{"compound": "V_N near the Si3N4/GaN interface on the polar faces of GaN", "system": "1.2 Å inside the a-Si3N4 layer, measured from interface 1 with the Ga-face (0001) of GaN, site bonded to 1 Ga atoms and 2 Si atoms", "method": "DFT-HSE06", "remark": "one site in one model", "M_tot (spin) for charge state +3 [μ_B]": 0.00, "shortest interatomic distance across the vacant site, Si-Ga, for charge state q = +3 [angstrom]": 3.67}